Simulation summary

At the GGA-PBEsol level, the (100) surface plane of BaScAu [P4/nmm] (d_slab = 14.5 Å) shows a surface formation energy of 0.80 J/m^2. At the SevenNet-0 (machine-learned potential) level, the (100) surface of Ti2Ag3 [P4/nmm] (6.7 Å film) shows a surface formation energy of 1.23 J/m^2. At the r²SCAN level, the (010) surface of PdAuBi4 [P21/c] (10.2 Å film) shows a surface formation energy of 0.35 J/m^2. According to GGA-PBEsol, the (112̄0) surface plane of SrY₂S₃ [P3̄m1] (d_slab = 7.9 Å) has a surface formation energy of 1.10 J/m^2. According to r²SCAN, the (110) surface plane of MnCoPtAl [F4̄3m] (d_slab = 6.3 Å) has a surface formation energy of 2.06 J/m^2. At the HISS level, the (112̄0) surface plane of Zr₂TiN [P6₃/mmc] (d_slab = 6.3 Å) (remark: doubtful: it includes the strain energy of another functional's geometry) shows a surface formation energy of 2.23 J/m^2. At the DFT-LDA level, the (010) surface of V3WRu2 [Cmmm] (6.4 Å film) (remark: doubtful: it includes the strain energy of another functional's geometry) shows a surface formation energy of 3.43 J/m^2. At the r²SCAN level, the (010) surface plane of Sc₂Ge₂Te₅ [Cm] (d_slab = 5.8 Å) shows a surface formation energy of 0.18 J/m^2. According to r2SCAN+SOC, the (110) surface plane of BaIn₃Bi₂ [C2/m] (d_slab = 10.6 Å) has a surface formation energy of 0.34 J/m^2. At the HSE level, the (001) surface of Sc2NiAl4Ge2 [I4/mmm] (9.3 Å film) (remark: doubtful: it includes the strain energy of another functional's geometry) shows a surface formation energy of 1.13 J/m^2. At the r2SCAN+rVV10 level, the (001) surface plane of B20 PtAl (d_slab = 9.7 Å) (remark: doubtful: it includes the strain energy of another functional's geometry) shows a surface formation energy of 1.81 J/m^2. In experiments on Y2O3 (cubic, Ia-3), the mean surface energy is 1.66 J/m² (surface enthalpy). At the r2SCAN+D3(BJ) level, the (101̄1) surface plane of A-type Y₂O₃ (d_slab = 11.1 Å) shows a surface formation energy of 2.31 J/m^2. According to r²SCAN, the (100) surface plane of Hf₂ZrO [Pnna] (d_slab = 8.3 Å) has a surface formation energy of 2.60 J/m^2. At the DFT-LDA level, the (010) surface of Mo2P3As [Cm] (7.9 Å film) (remark: doubtful: it includes the strain energy of another functional's geometry) shows a surface formation energy of 2.60 J/m^2. According to GGA-PBEsol, the (101) surface of CaWO4 [I41/a] (4.7 Å film) has a surface formation energy of 0.51 J/m^2. According to MACE-MPA-0 (machine-learned potential), the (100) surface plane of Sr₂GaNbO₆ [I4/m] (d_slab = 5.5 Å) has a surface formation energy of 0.76 J/m^2.